{"formula": "one Y atom on free-standing single-layer 1H-MoS2 with 3 vacant S columns around one ring", "case": "where it lands", "xc": "r2SCAN+rVV10", "net atomic charge of Y from Bader analysis [e]": 1.65, "Hirshfeld magnetic moment of Y [Bohr magnetons]": 0.02, "total magnetisation [Bohr magnetons]": 1, "shortest yttrium–molybdenum distance [Å]": 2.82, "shortest yttrium–sulfur distance [Å]": 2.87}
{"formula": "gaseous tris(ethylcyclopentadienyl)yttrium (Y(EtCp)3)", "case": "Y atom (bonded to 15 C), isolated molecule", "xc": "r2SCAN on r2SCAN+rVV10 geometries", "net Bader charge of the yttrium atom in the ground state [e]": 1.93, "final-state partial charge on Y from Bader analysis, including the charge of the core hole [e]": 1.98}
{"formula": "(111)-oriented bixbyite Y2O3 with a bare surface", "case": "surface Y atom (bonded to 5 O, and to O of the adsorbate; 1.0 Å below the adsorbate-free surface's top heavy atom; one of 3 alike) beside reacted acetic acid (split into C2H3O2 (on Y) and H (on O)), coverage 0.52 per nm²", "xc": "r2SCAN on r2SCAN+rVV10 geometries", "remark": "other products may be lower", "net Bader charge of the yttrium atom in the ground state [e]": 2.22, "final-state partial charge on Y from Bader analysis, including the charge of the core hole [e]": 2.54, "full span of initial-state Y 3d5/2 XPS shifts within the set of like atoms (highest − lowest) [eV]": 0.21}
{"formula": "indium phosphide", "sg": "F-43m", "case": "Y replacing In at the coherent twin interface with (111) twin plane, a rotation twin, charge 0", "xc": "r2SCAN (VASP)", "Bader charge of Y at the site nearest the fault plane [e]": 1.8, "closest yttrium–phosphorus contact at the position nearest the plane of the fault [Å]": 2.686, "off-center displacement of Y at the site closest to the fault plane [Å]": 0.01, "QTAIM charge of Y at a site remote from the fault [e]": 1.8, "minimum Y–P distance far from the fault plane [Å]": 2.688, "off-center displacement of Y far from the fault [Å]": 0.00}
{"formula": "one Y atom on free-standing monolayer 1T-HfSe2 with one Se vacancy in the upper face", "case": "where it lands from above", "xc": "r2SCAN+rVV10", "net atomic charge of Y from Bader analysis [e]": 1.30, "shortest yttrium–selenium distance [Å]": 2.73, "shortest yttrium–hafnium distance [Å]": 3.26}
{"formula": "molybdenum", "sg": "Im-3m", "case": "Y replacing Mo at the peak of the γ-surface path for a 1/2[1-11] displacement on (110)", "xc": "DFT (r2SCAN)", "Bader charge of Y at the site nearest the fault plane [e]": 1.28, "shortest interatomic distance from Y at the site adjacent to the fault plane (closest site) [Å]": 2.825, "QTAIM charge of Y at a site remote from the fault [e]": 1.24, "distance between Y and its closest neighboring atom, far from the fault [Å]": 2.809, "defect relaxation volume away from the fault, in the bulk-like region [Å3]": 7.7}
{"formula": "Y_Ta in a-Ru50Ta50", "case": "mean over sites", "xc": "DFT (r2SCAN)", "remark": "a learned potential made the glass", "net atomic charge of Y from Bader analysis [e]": 1.47, "V_Bader(Y) [Å3]": 13.2, "local magnetic moment of Y [Bohr magnetons]": 0.0, "d_NN of Y [Å]": 2.73}
{"formula": "Y single atom on pristine 1T-phase PtSe2 monolayer, free-standing", "case": "where it lands", "xc": "r2SCAN+rVV10", "net atomic charge of Y from Bader analysis [e]": 1.83, "Hirshfeld magnetic moment of Y [Bohr magnetons]": 0.02, "total magnetisation [Bohr magnetons]": 1, "shortest yttrium–selenium distance [Å]": 2.64, "shortest yttrium–platinum distance [Å]": 2.80}
{"formula": "one Y atom on free-standing monolayer 1H-WS2 with a vacancy of one W and all its six S neighbours", "case": "where it lands", "xc": "r2SCAN+rVV10", "net atomic charge of Y from Bader analysis [e]": 1.69, "Hirshfeld magnetic moment of Y [Bohr magnetons]": 0.02, "total magnetisation [Bohr magnetons]": 1, "shortest yttrium–tungsten distance [Å]": 3.23}
{"formula": "Y atom dissolved interstitially in amorphous InGaZnO4", "case": "charge +3, mean over cells", "xc": "DFT (r2SCAN)", "remark": "a learned potential made the glass", "Y Bader charge, initial configuration of migration [e]": 2.28, "total spin moment at the initial state (IS) of the hop [Bohr magnetons]": 0, "d_NN(Y) in the initial state of migration [Å]": 2.15, "network deformation energy of the glass in the initial configuration of the diffusion hop [eV]": 5.04}
{"formula": "cobalt", "sg": "P63/mmc", "case": "brittle cleavage along a (0001) sheet of Y solutes occupying Co lattice sites, 4.78 Y per nm² or 1 per 4 primitive cells of the plane, neutral cell, cut between atomic planes 1.98 Å apart, with Y in the crystal before cleaving", "xc": "DFT-PBEsol", "q_Bader(Y) [e]": 1.17, "closest Y-Co contact [Å]": 2.457, "magnetic moment on the Y atom [Bohr magnetons]": 0.32, "out-of-plane expansion at the sheet [Å]": 0.37}
{"formula": "an extra Y atom in hydrogenated amorphous silicon carbonitride (SiCN:H) with 39% H", "case": "charge 0, mean over cells' lowest sites", "xc": "DFT (r2SCAN)", "remark": "the glass is a bond-switching model", "net atomic charge of Y from Bader analysis [e]": 1.85, "total magnetisation [Bohr magnetons]": 1}